Relaxed structures from a DFT study of interstitial H near the interface of amorphous Al2O3 on amorphous Si3N4

They can include metastable forms and reference structures, such as a clean host or a free molecule. Learned potentials proposed many of the starting structures, and made any amorphous part.

A periodic cell (Al52HN72O78Si54, net moment 1 μB), relaxed in r2SCAN:
257
Lattice="11 0 0 0 11 0 0 0 22.616" pbc="T T T"
Si 5.806 1.127 0.139
O 0.099 4.809 0.099
Si 0.88 6.253 0.143
N 6.63 2.646 0.212
N 4.538 4.811 0.233
N 0.115 10.271 0.37
N 10.695 1.975 0.545
O 0.021 7.566 0.543
Si 6.02 4.186 0.721
Si 10.131 8.944 0.667
Al 1.971 9.893 0.715
N 2.273 3.241 0.771
Si 3.148 1.747 1.025
Al 8.752 2.349 0.953
Si 0.565 3.441 0.964
O 8.561 0.563 1.082
Si 3.175 4.612 1.242
N 2.198 6.022 1.177
N 1.961 0.614 1.325
N 6.776 9.249 1.323
Si 3.304 7.312 1.395
Si 0.273 0.612 1.459
N 5.988 0.459 1.748
N 8.82 6.003 1.671
N 2.479 8.677 2.005
Si 7.52 10.718 1.991
N 9.433 9.021 2.219
H 0.229 3.796 2.32
N 6.43 4.653 2.319
N 4.691 6.984 2.384
N 4.059 1.868 2.51
Si 5.836 8.324 2.531
Si 8.739 7.454 2.613
N 8.78 3.135 2.693
Si 8.138 4.728 2.659
N 3.682 4.483 2.95
N 10.937 0.286 3.122
Si 4.791 0.352 3.075
Si 5.1 5.44 3.15
N 4.822 9.539 3.169
N 7.135 7.488 3.272
Si 3.166 9.247 3.458
Si 9.697 10.137 3.575
N 8.086 10.806 3.628
Si 3.387 2.942 3.695
N 2.897 10.948 3.874
Si 1.345 0.829 4.011
N 1.703 2.501 3.968
N 9.561 7.231 4.035
N 0.407 4.955 4.196
Si 8.851 3.104 4.438
N 8.43 4.994 4.438
N 5.606 0.735 4.52
Si 10.164 5.828 4.716
Si 7.225 6.449 4.675
N 5.694 5.659 4.768
Si 7.206 0.453 4.966
Si 0.725 3.559 4.996
N 2.716 8.795 5.109
N 10.034 9.52 5.149
N 7.672 2.204 5.291
N 4.037 2.808 5.332
N 10.235 2.796 5.486
N 1.181 0.236 5.644
Si 9.34 7.991 5.581
Si 2.736 10.497 5.587
Si 4.903 1.409 5.887
N 7.625 7.508 5.939
N 10.226 6.691 6.236
N 7.202 10.325 6.327
Si 10.889 10.432 6.339
Si 5.197 5.545 6.405
N 1.504 3.703 6.528
Si 2.934 7.832 6.476
N 3.828 0.292 6.607
Si 3.179 3.448 6.689
N 4.627 7.258 6.693
Si 7.18 2.925 6.806
N 9.744 0.515 7.033
N 3.782 4.971 7.039
Si 7.177 8.678 7.063
N 6.051 1.659 7.177
Si 10.037 2.177 7.17
N 1.834 6.731 7.235
N 6.284 4.405 7.25
Si 8.365 10.702 7.531
Si 0.156 6.506 7.584
N 8.785 9.001 7.649
N 0.447 9.436 7.611
N 8.627 2.902 7.813
N 3.183 8.99 7.82
N 3.513 2.534 8.12
Si 0.877 3.923 8.149
Si 3.536 0.84 8.213
Si 2.931 5.84 8.247
Si 4.556 8.008 8.225
N 0.249 2.379 8.477
N 10.695 5.074 8.484
N 6.186 8.429 8.543
Si 10.157 8.87 8.608
Si 1.826 9.658 8.625
N 2.052 0.327 8.804
Si 6.268 1.131 8.821
N 7.617 0.058 9.036
Si 6.044 4.088 9.035
N 10.67 7.378 8.973
N 2.154 4.596 9.075
N 4.776 0.49 9.37
N 3.821 6.892 9.377
Si 8.3 3.27 9.475
N 6.71 2.571 9.565
Si 3.272 3.429 9.595
N 7.512 4.84 9.578
Si 1.188 1.534 9.678
N 4.672 4.319 10.005
Si 10.591 6.049 9.963
N 9.915 9.805 9.961
Si 6.198 8.453 10.287
N 1.608 9.155 10.26
Si 8.387 10.348 10.431
N 2.342 2.447 10.624
Al 3.073 8.125 10.697
N 9.36 3.097 10.812
O 6.297 6.765 10.844
N 4.705 9.115 10.828
Si 7.67 5.764 10.906
O 9.224 6.204 10.935
Si 4.594 10.859 10.945
N 0.277 0.838 10.971
Si 0.299 10.049 10.954
Al 4.581 5.81 11.057
O 0.743 5.954 11.062
N 7.481 9.063 11.197
Si 9.849 1.62 11.556
N 8.651 0.466 11.655
O 3.263 0.112 11.93
O 3.45 6.917 11.95
N 5.691 0.451 12.12
Al 2.655 1.765 12.309
Al 9.224 4.029 12.416
O 7.663 4.997 12.441
O 10.974 9.589 12.423
O 4.981 5.168 12.8
Al 0.947 5.826 12.767
Al 7.369 0.329 12.893
Al 7.303 8.479 12.985
O 3.993 2.782 13.051
O 9.84 2.357 13.174
O 10.558 4.751 13.235
O 1.985 4.455 13.334
Al 5.366 1.794 13.421
Al 4.748 10.277 13.406
Al 4.301 7.292 13.486
O 6.162 7.256 13.484
O 1.428 1.714 13.691
O 1.15 7.222 13.704
Al 9.936 9.727 13.73
Al 6.498 5.503 13.838
O 8.878 8.272 13.809
O 7.104 1.816 13.907
Al 0.598 3.371 13.873
Al 3.683 4.415 13.915
O 3.926 8.899 13.916
O 6.615 9.868 13.9
O 8.74 10.92 14.241
O 4.518 0.632 14.492
O 3.818 6.186 14.769
Al 8.809 1.725 14.856
O 0.273 9.868 14.901
Al 0.99 0.553 15.042
Al 0.892 8.207 15.032
O 7.878 5.971 15.092
O 5.98 4.295 15.171
Al 8.826 7.423 15.41
O 8.765 3.416 15.535
O 0.525 3.58 15.631
O 3.427 3.683 15.616
Al 7.458 10.267 15.574
O 10.484 1.257 15.695
O 10.537 7.396 15.967
O 2.357 0.142 16.053
Al 4.25 0.284 16.206
Al 7.496 4.57 16.208
Al 3.102 6.773 16.239
O 2.21 8.299 16.198
O 8.097 8.768 16.333
O 8.155 0.863 16.428
Al 4.962 3.48 16.523
O 1.756 5.67 16.545
O 6.016 10.68 16.476
Al 1.977 3.908 16.588
Al 10.099 3.535 16.706
O 4.88 1.775 16.919
Al 0.185 6.277 17.18
Al 6.626 1.321 17.32
Al 2.292 9.765 17.262
Al 9.907 0.758 17.355
O 6.813 3.194 17.366
O 9.808 5.173 17.365
O 6.829 5.664 17.594
O 4.164 6.792 17.64
O 3.947 10.153 17.607
O 9.673 2.443 18.03
O 1.546 3.273 18.134
O 4.54 4.179 18.127
O 9.503 10.173 18.118
O 0.538 0.606 18.175
Al 5.849 6.949 18.244
Al 8.188 8.931 18.232
O 6.349 8.593 18.308
O 1.351 9.212 18.595
Al 5.418 10.108 18.603
Al 6.341 4.299 18.785
O 0.94 6.482 18.762
O 8.942 7.415 18.828
O 6.73 0.383 18.852
Al 1.428 1.788 19.194
Al 3.655 6.141 19.261
Al 9.102 5.713 19.374
Al 0.024 10.253 19.363
Al 3.993 3.318 19.648
O 3.19 1.775 19.697
O 7.898 4.446 19.683
Al 9.69 2.951 19.758
O 10.417 4.594 19.797
O 5.359 6.096 19.845
Al 1.336 7.878 19.841
Al 1.075 5.083 19.944
O 2.847 4.725 19.988
O 3.145 7.677 19.976
O 4.535 10.142 20.146
O 5.693 3.341 20.192
O 7.947 9.409 20.154
Al 7.976 0.29 20.274
O 8.252 2.062 20.393
O 0.243 2.387 20.433
O 10.864 8.711 20.401
O 9.814 0.148 20.502
O 1.447 0.262 20.541
Al 9.217 8.148 20.603
Al 3.294 0.29 20.902
O 9.08 6.439 21.094
Al 7.296 3.366 21.154
O 1.183 6.443 21.167
Al 4.13 8.673 21.158
O 5.918 8.067 21.446
Al 0.041 0.912 21.508
O 6.735 0.083 21.746
Al 5.348 6.313 21.82
O 2.934 9.727 21.919
Al 7.076 9.268 22.021
O 6.856 5.277 22.238
N 4.158 1.217 22.347
O 8.795 3.723 22.306
O 8.831 8.73 22.304
Al 8.749 5.472 22.519
O 3.937 7.416 22.486

A periodic cell (Al52HN72O78Si54, charge +1), relaxed in r2SCAN:
257
Lattice="11 0 0 0 11 0 0 0 22.616" pbc="T T T"
Si 0.896 6.196 0.114
Si 5.835 1.131 0.217
N 6.62 2.679 0.223
O 0.091 4.748 0.235
N 4.531 4.842 0.252
N 10.732 1.922 0.413
N 0.137 10.225 0.438
O 10.982 7.477 0.532
Si 5.997 4.2 0.742
Si 10.149 8.883 0.708
Al 2.019 9.903 0.743
N 2.28 3.229 0.771
Al 8.802 2.341 0.951
O 8.608 0.545 1.097
Si 3.177 1.751 1.058
N 2.197 6.029 1.168
N 1.981 0.618 1.322
Si 3.152 4.614 1.262
Si 3.294 7.321 1.398
N 6.936 9.099 1.388
Si 0.317 0.654 1.511
N 8.886 5.978 1.714
N 6.065 0.553 1.794
H 9.884 5.8 1.894
N 2.472 8.681 2.017
Si 7.5 10.695 1.983
N 6.427 4.689 2.324
N 9.536 8.999 2.27
N 4.679 6.992 2.376
N 4.052 1.891 2.533
Si 5.836 8.338 2.509
N 8.828 3.127 2.693
Si 8.082 4.654 2.742
Si 8.62 7.582 2.671
Si 4.88 0.401 3.042
N 3.669 4.49 2.959
N 10.931 0.335 3.146
N 4.824 9.578 3.117
Si 5.072 5.467 3.174
N 7.064 7.439 3.324
Si 3.176 9.288 3.459
Si 9.715 10.149 3.599
N 8.094 10.773 3.631
Si 3.374 2.943 3.711
N 2.86 10.96 3.891
N 1.686 2.523 3.96
Si 1.342 0.852 4.059
N 0.313 4.929 4.098
N 9.455 7.213 4.063
N 5.61 0.725 4.539
Si 8.879 3.059 4.461
N 8.399 4.954 4.468
Si 10.13 5.83 4.722
Si 7.213 6.424 4.724
N 5.675 5.636 4.786
Si 7.21 0.427 4.97
Si 0.709 3.581 4.968
N 2.741 8.8 5.11
N 10.054 9.505 5.158
N 7.685 2.175 5.296
N 4.024 2.8 5.34
N 10.25 2.782 5.497
Si 9.318 7.996 5.628
Si 2.731 10.499 5.594
N 1.177 0.253 5.683
Si 4.897 1.4 5.896
N 7.61 7.478 5.988
N 10.241 6.687 6.228
N 7.198 10.303 6.334
Si 5.191 5.531 6.426
Si 10.892 10.425 6.358
N 1.491 3.747 6.504
Si 2.945 7.834 6.479
N 3.825 0.285 6.617
Si 3.163 3.449 6.69
N 4.632 7.249 6.709
Si 7.183 2.91 6.811
N 9.739 0.504 7.04
N 3.778 4.963 7.057
Si 7.161 8.666 7.089
N 6.05 1.65 7.183
Si 10.043 2.164 7.183
N 1.839 6.733 7.235
N 6.283 4.389 7.256
Si 8.364 10.688 7.532
Si 0.163 6.502 7.588
N 8.796 8.981 7.635
N 0.449 9.425 7.622
N 8.63 2.892 7.818
N 3.187 8.985 7.831
N 3.486 2.529 8.118
Si 0.872 3.926 8.14
Si 3.527 0.835 8.217
Si 4.553 7.999 8.239
Si 2.926 5.838 8.256
N 0.261 2.374 8.47
N 10.685 5.068 8.479
N 6.18 8.427 8.565
Si 10.16 8.859 8.617
Si 1.828 9.649 8.635
N 2.049 0.318 8.818
Si 6.266 1.12 8.825
N 7.612 0.038 9.035
Si 6.042 4.074 9.042
N 10.675 7.368 8.979
N 2.143 4.594 9.077
N 4.769 0.488 9.373
N 3.816 6.885 9.39
Si 8.301 3.263 9.482
N 6.713 2.558 9.573
Si 3.262 3.426 9.597
N 7.508 4.83 9.583
Si 1.187 1.529 9.684
N 4.667 4.308 10.006
Si 10.582 6.034 9.964
N 9.909 9.794 9.966
Si 6.188 8.447 10.304
N 1.604 9.146 10.268
Si 8.382 10.34 10.434
N 2.339 2.443 10.632
Al 3.065 8.118 10.709
N 9.363 3.095 10.82
Si 7.665 5.757 10.908
O 9.217 6.199 10.938
O 6.291 6.757 10.853
N 4.696 9.112 10.851
Si 4.583 10.858 10.945
N 0.271 0.832 10.975
Si 0.295 10.042 10.956
Al 4.57 5.801 11.058
O 0.728 5.923 11.069
N 7.474 9.06 11.205
Si 9.844 1.614 11.561
N 8.645 0.459 11.657
O 3.256 0.104 11.945
O 3.438 6.907 11.958
N 5.677 0.452 12.12
Al 2.648 1.764 12.317
Al 9.227 4.025 12.428
O 7.661 4.991 12.445
O 10.976 9.579 12.426
O 4.969 5.158 12.802
Al 0.942 5.813 12.771
Al 7.352 0.321 12.884
Al 7.29 8.475 12.984
O 3.981 2.777 13.079
O 9.825 2.343 13.185
O 10.558 4.736 13.272
Al 5.353 1.781 13.426
O 1.982 4.451 13.355
Al 4.715 10.266 13.391
Al 4.286 7.286 13.491
O 6.146 7.254 13.485
O 1.427 1.714 13.709
O 1.159 7.208 13.706
Al 9.929 9.725 13.722
Al 6.482 5.501 13.819
O 8.868 8.272 13.805
O 7.088 1.799 13.917
Al 0.616 3.372 13.911
Al 3.677 4.409 13.934
O 3.909 8.889 13.941
O 6.606 9.866 13.896
O 8.738 10.917 14.243
O 4.488 0.615 14.489
Al 8.801 1.722 14.831
O 3.818 6.172 14.78
O 0.271 9.867 14.896
Al 0.993 0.542 15.043
Al 0.888 8.207 15.017
O 7.856 5.975 15.086
O 5.951 4.285 15.162
Al 8.813 7.425 15.398
O 8.745 3.433 15.491
Al 7.458 10.269 15.554
O 10.498 1.265 15.705
O 0.544 3.579 15.69
O 3.385 3.677 15.658
O 10.527 7.396 15.948
O 2.33 0.141 16.106
Al 4.25 0.271 16.202
Al 7.463 4.574 16.182
Al 3.106 6.768 16.243
O 2.193 8.281 16.205
O 8.102 8.777 16.33
O 8.16 0.872 16.424
Al 4.944 3.465 16.505
O 6.024 10.689 16.461
O 1.758 5.684 16.591
Al 10.061 3.582 16.65
Al 1.971 3.932 16.682
O 4.878 1.767 16.907
Al 0.174 6.299 17.172
Al 9.905 0.809 17.346
Al 6.62 1.314 17.295
Al 2.32 9.727 17.258
O 6.825 3.195 17.365
O 9.779 5.198 17.361
O 6.817 5.678 17.575
O 4.163 6.82 17.649
O 3.969 10.115 17.591
O 9.592 2.491 17.965
O 4.554 4.166 18.1
O 9.55 10.196 18.066
Al 5.856 6.975 18.226
Al 8.201 8.958 18.212
O 1.492 3.435 18.317
O 6.364 8.611 18.306
O 0.477 0.806 18.355
O 1.33 9.27 18.597
Al 5.418 10.11 18.607
Al 6.314 4.329 18.748
O 6.716 0.387 18.842
O 0.811 6.44 18.795
O 8.974 7.45 18.809
Al 9.188 5.759 19.32
Al 3.668 6.215 19.287
Al 10.971 10.286 19.279
Al 1.472 1.908 19.407
Al 9.221 3.143 19.528
O 7.915 4.456 19.617
O 3.262 1.791 19.679
Al 4.016 3.368 19.651
O 10.344 4.47 19.772
O 5.38 6.151 19.841
Al 1.278 7.827 19.838
Al 1.103 4.797 19.884
O 2.947 4.792 19.984
O 3.091 7.721 19.981
O 7.997 9.434 20.102
O 4.529 10.173 20.149
O 5.7 3.416 20.199
Al 7.902 0.276 20.289
O 8.129 2.066 20.363
O 10.869 8.777 20.413
O 9.791 0.245 20.458
Al 9.218 8.173 20.589
O 1.407 0.527 20.697
Al 3.333 0.352 20.941
O 1.032 3.14 20.914
O 1.142 6.316 21.137
O 9.095 6.442 21.059
Al 7.219 3.361 21.201
Al 4.106 8.712 21.155
O 5.914 8.101 21.465
Al 10.942 0.508 21.696
O 6.753 0.062 21.792
Al 5.331 6.351 21.837
O 2.883 9.773 21.877
Al 7.075 9.239 22.156
O 8.792 3.714 22.268
O 6.862 5.314 22.261
O 8.88 8.754 22.287
N 4.193 1.219 22.386
Al 8.713 5.454 22.45
O 3.913 7.455 22.479
Si 0.783 3.252 22.563

A periodic cell (Al52HN72O78Si54, charge -1), relaxed in r2SCAN:
257
Lattice="11 0 0 0 11 0 0 0 22.616" pbc="T T T"
O 0.101 4.817 0.097
Si 0.888 6.258 0.136
Si 5.826 1.138 0.186
N 6.646 2.669 0.184
N 4.539 4.817 0.233
N 0.121 10.279 0.363
N 10.683 1.981 0.542
O 0.03 7.572 0.511
Si 6.024 4.193 0.72
Si 10.142 8.949 0.672
Al 1.974 9.907 0.722
N 2.267 3.254 0.773
Si 3.145 1.758 1.038
Al 8.727 2.331 0.956
Si 0.557 3.445 0.961
O 8.574 0.53 1.092
Si 3.175 4.62 1.247
N 2.204 6.036 1.17
N 1.946 0.631 1.312
N 6.869 9.125 1.347
Si 3.308 7.327 1.408
Si 0.258 0.618 1.462
N 8.801 6.014 1.679
N 6.048 0.578 1.779
N 2.479 8.692 2.01
Si 7.467 10.682 1.961
N 9.504 8.993 2.238
H 0.215 3.801 2.316
N 6.418 4.654 2.324
N 4.687 6.995 2.396
N 4.025 1.883 2.526
Si 5.854 8.34 2.509
Si 8.679 7.484 2.604
N 8.771 3.138 2.693
Si 8.127 4.734 2.664
Si 4.877 0.408 3.023
N 3.669 4.496 2.961
N 10.916 0.301 3.126
N 4.832 9.582 3.133
Si 5.093 5.452 3.158
N 7.103 7.476 3.324
Si 3.182 9.294 3.447
Si 9.687 10.131 3.565
N 8.067 10.767 3.619
Si 3.366 2.946 3.699
N 2.842 10.958 3.881
Si 1.318 0.839 4.022
N 1.681 2.513 3.982
N 9.503 7.22 4.039
N 0.394 4.965 4.2
Si 8.838 3.102 4.438
N 5.6 0.734 4.532
N 8.422 4.978 4.452
Si 10.142 5.831 4.711
Si 7.222 6.444 4.699
N 5.689 5.645 4.783
Si 7.202 0.433 4.952
Si 0.71 3.57 5
N 2.735 8.809 5.112
N 10.022 9.52 5.155
N 7.671 2.189 5.297
N 4.022 2.808 5.34
N 10.224 2.802 5.495
Si 9.328 7.988 5.571
Si 2.711 10.513 5.577
N 1.156 0.258 5.667
Si 4.889 1.404 5.887
N 7.623 7.489 5.981
N 10.229 6.702 6.231
N 7.191 10.32 6.337
Si 10.872 10.433 6.344
Si 5.19 5.54 6.411
N 1.494 3.717 6.534
Si 2.94 7.846 6.475
N 3.807 0.295 6.611
Si 3.168 3.45 6.692
N 4.624 7.255 6.708
Si 7.171 2.916 6.804
N 9.731 0.516 7.049
N 3.776 4.969 7.051
Si 7.176 8.677 7.078
N 6.036 1.658 7.187
Si 10.028 2.178 7.17
N 1.834 6.743 7.239
N 6.275 4.397 7.26
Si 8.35 10.707 7.54
Si 0.154 6.518 7.58
N 0.44 9.442 7.62
N 8.769 9.013 7.682
N 8.617 2.899 7.82
N 3.183 8.991 7.838
N 3.496 2.537 8.128
Si 3.525 0.843 8.214
Si 0.869 3.931 8.151
Si 2.924 5.846 8.248
Si 4.552 8.007 8.235
N 0.241 2.386 8.483
N 10.688 5.083 8.483
N 6.179 8.433 8.559
Si 10.151 8.877 8.616
Si 1.821 9.66 8.629
N 2.045 0.33 8.816
Si 6.257 1.135 8.827
N 7.607 0.066 9.049
Si 6.036 4.086 9.037
N 10.669 7.385 8.975
N 2.144 4.606 9.082
N 4.765 0.493 9.375
N 3.817 6.891 9.389
Si 8.291 3.268 9.479
N 6.7 2.572 9.578
Si 3.262 3.437 9.598
N 7.504 4.84 9.584
Si 1.182 1.541 9.68
N 4.665 4.319 10.011
Si 10.585 6.055 9.961
N 9.915 9.806 9.976
Si 6.195 8.458 10.296
N 1.606 9.159 10.269
Si 8.384 10.352 10.435
N 2.333 2.457 10.63
Al 3.07 8.13 10.703
N 9.353 3.099 10.816
N 4.703 9.119 10.845
Si 7.665 5.766 10.909
O 9.218 6.21 10.935
O 6.293 6.767 10.852
Si 4.59 10.863 10.948
N 0.274 0.845 10.975
Si 0.3 10.056 10.96
Al 4.574 5.816 11.054
O 0.733 5.959 11.066
N 7.481 9.065 11.204
Si 9.847 1.623 11.559
N 8.65 0.468 11.661
O 3.261 0.119 11.933
O 3.445 6.92 11.957
N 5.691 0.454 12.12
Al 2.657 1.772 12.31
Al 9.225 4.031 12.42
O 7.665 4.998 12.445
O 10.984 9.604 12.434
O 4.982 5.179 12.804
Al 0.948 5.831 12.769
Al 7.369 0.331 12.896
Al 7.312 8.48 12.988
O 3.998 2.788 13.052
O 9.843 2.359 13.176
O 10.561 4.752 13.239
O 1.988 4.461 13.335
Al 5.368 1.796 13.422
Al 4.757 10.276 13.408
Al 4.308 7.29 13.488
O 6.171 7.259 13.491
O 1.435 1.717 13.693
O 1.146 7.228 13.705
Al 9.944 9.73 13.739
Al 6.504 5.506 13.843
O 8.888 8.274 13.811
O 7.106 1.817 13.91
Al 0.604 3.373 13.876
Al 3.687 4.421 13.919
O 3.935 8.898 13.918
O 6.623 9.87 13.898
O 8.746 10.922 14.245
O 4.517 0.634 14.487
O 3.822 6.19 14.774
Al 8.815 1.725 14.862
O 0.282 9.872 14.907
Al 1.001 0.556 15.047
Al 0.899 8.21 15.039
O 7.889 5.973 15.09
O 5.99 4.3 15.17
Al 8.834 7.426 15.416
O 8.774 3.415 15.533
O 0.539 3.572 15.632
O 3.436 3.688 15.618
Al 7.472 10.272 15.577
O 10.493 1.259 15.694
O 10.544 7.403 15.971
O 2.372 0.143 16.052
Al 4.267 0.288 16.205
Al 7.51 4.574 16.213
Al 3.106 6.775 16.245
O 2.223 8.305 16.196
O 8.104 8.771 16.331
O 8.168 0.868 16.434
Al 4.973 3.486 16.526
O 1.756 5.673 16.534
O 6.028 10.698 16.455
Al 1.986 3.913 16.594
Al 10.11 3.53 16.705
O 4.888 1.782 16.915
Al 0.186 6.278 17.184
Al 6.634 1.325 17.325
O 9.817 5.168 17.341
Al 2.312 9.77 17.265
Al 9.926 0.758 17.358
O 6.82 3.202 17.366
O 6.828 5.671 17.584
O 4.166 6.795 17.643
O 3.969 10.157 17.605
O 9.687 2.443 18.032
O 1.553 3.282 18.141
O 4.542 4.183 18.123
O 9.545 10.161 18.085
O 0.562 0.614 18.17
Al 5.856 6.957 18.243
Al 8.207 8.937 18.24
O 6.353 8.599 18.292
O 1.378 9.214 18.596
Al 5.427 10.108 18.627
Al 6.342 4.315 18.788
O 0.962 6.48 18.755
O 8.959 7.403 18.812
O 6.729 0.387 18.853
Al 1.441 1.788 19.207
Al 3.668 6.147 19.271
Al 9.103 5.721 19.403
Al 0.041 10.255 19.356
O 3.202 1.782 19.702
Al 4.004 3.323 19.654
O 7.899 4.454 19.68
Al 9.7 2.945 19.766
O 10.422 4.597 19.785
O 5.375 6.094 19.836
Al 1.353 7.876 19.841
Al 1.085 5.077 19.938
O 2.859 4.728 19.989
O 3.162 7.681 19.985
O 7.984 9.413 20.092
O 5.702 3.346 20.183
O 4.534 10.152 20.153
Al 7.974 0.275 20.3
O 8.255 2.058 20.386
O 0.256 2.393 20.439
O 10.879 8.71 20.382
O 9.829 0.155 20.485
O 1.459 0.27 20.54
Al 9.227 8.165 20.599
Al 3.307 0.303 20.927
Al 7.307 3.367 21.148
O 9.081 6.453 21.1
O 1.194 6.437 21.156
Al 4.143 8.685 21.172
O 5.931 8.076 21.426
Al 0.048 0.904 21.517
O 6.747 0.063 21.768
Al 5.358 6.33 21.84
O 2.938 9.735 21.925
Al 7.071 9.238 22.129
O 6.858 5.301 22.247
O 8.805 3.734 22.294
O 8.864 8.771 22.273
N 4.171 1.228 22.368
Al 8.746 5.481 22.529
O 3.956 7.433 22.5
